First-principles data

monoclinic C8H12 (C2/c, no. 15), at 6 gigapascals by r²SCAN+D3(BJ) -> electron effective mass m* 0.98 m_e
monoclinic Mo3S4Se2 (Cm, no. 8), biaxially strained by -1.5% in the (001) plane by OFR2 -> calculated band gap 0.96 eV
tetragonal CdHfF6 (P4/mmm, no. 123), biaxially strained by -0.75% in the (001) plane by DFT-r2SCAN -> a-axis lattice constant 4.158 Å, c lattice constant 8.897 Å, ρ 4.371 g cm⁻³, average distance from each atom to its closest neighbor 2.013 Å, minimum first-shell coordination distance d_min of F 1.904 Å, maximum first-shell F–neighbour separation r_max 2.079 Å
WC-type MoC by DFT-r2SCAN -> density of states N(E) averaged over approximately E_F ± 0.2 eV 0.196 states/eV per atom, mean carrier speed at the Fermi energy 5.822 10⁵ m/s
rhombohedral Al5N2PAs2 (R3m, no. 160) by PET-MAD-S 1.6 (machine-learned potential) -> elastic tensor component C44 48.28 GPa, ν_VRH 0.278, empirically predicted hardness H_V 7.661 GPa, polycrystalline longitudinal elastic wave velocity v_l 6.987 km/s, transverse sound velocity v_t of the polycrystalline aggregate 3.874 km/s, elastic-constant Debye temperature T_D 500.8 K
Co2N (Pbcn) by DFT (LDA) -> density of states N(E) averaged over approximately E_F ± 0.4 eV 1.029 states/eV per atom
monoclinic Ni6Cu2SnPb11 (Pm, no. 6) by MACE-MPA-0 (machine-learned potential) -> bulk elastic modulus 60 GPa
Nb5Ni2 (I4/mmm), at 16 GPa by DFT (LDA) -> calculated band gap 0.00 eV
orthorhombic Ba3ZnO4 (Amm2, no. 38) by mBJ -> median optical transition energy 9.515 eV
orthorhombic Rh5CoAl6 (Cmmm, no. 65) by DFT-PBEsol -> heat of formation -1.00 eV atom⁻¹
InGa3Sb3As (R3m) by EV93 -> calculated band gap 0.27 eV
monoclinic AgAuN2O6 (P2, no. 3), at 4 gigapascals by DFT-HSE06 -> calculated band gap 2.26 eV